DFT results

Calculations on scheelite-type MoSrO4 [I4_1/a, No. 88] (+1.5% equibiaxial strain in (100)) with DFT-HSE06 yield a theoretical band gap of 5.2 eV.